DFT results

At the r2SCAN+rVV10 level, trihydrido(trimethylamine)aluminium adsorbed on a full inhibitor layer of (dimethylamino)trimethylsilane (bound by SiMe3(NMe2) → SiC5H14N* + ½ H2; 1.9 per nm²), less one molecule per cell, on clean Ru(0001) surface (simulation cell cross-section 1.57 nm²) shows a shortest distance from the molecule's Al to the surface's Ru of 2.40 Å, a height of the precursor's Al above the undisturbed layer's top heavy atom of -2.8 Å and a net Bader charge of the adsorbed molecule of 0.80 e.